DFT results

Calculations on Bi$_{3}$CsMg$_{4}$ (space group P4/mmm) with rSCAN yield an electron effective mass m* of 0.35 mₑ.
Calculations on CaH$_{4}$NaRb (space group I4mm) with OFR2 yield an electron effective mass m* of 0.96 mₑ.